SrAgF4 (space group I4/mcm, no. 140) / r²SCAN+D3(BJ) (remark: doubtful: it includes the strain energy of another functional's geometry) / E_f -2.76 eV per atom
In3Al2As3Sb2 (space group R3m) / r2SCAN / E_f -0.34 eV per atom
CaMgHf2O6 (space group Imm2, no. 44) / HSE06 (remark: doubtful: it includes the strain energy of another functional's geometry) / E_f -3.38 eV per atom
tetragonal SrCuO2 / HSE06 (remark: doubtful: it includes the strain energy of another functional's geometry) / E_f -1.66 eV per atom
Ca2PdPtH8 (space group C2/m, no. 12) / RPA@r²SCAN / E_f -0.39 eV per atom
AlZr3 (space group Pmm2) / r²SCAN+SOC / E_f -0.19 eV per atom
BaPt2Cu4 (space group I4/mmm, no. 139) / MACE-MPA-0 (machine-learned potential) / E_f -0.17 eV per atom
Mg3ZnO4 (space group P3m1, no. 156) / SevenNet-l3i5+D3(BJ) (machine-learned potential) / E_f -2.38 eV per atom